DFT results

| Crystal | Symmetry | Theory | Remark | Electron effective mass m* [m₀] |
|---|---|---|---|---|
| AlIn3PAs3 | P3m1 | PBEsol | doubtful: the gap is so narrow that the bands may be inverted | 0.03 |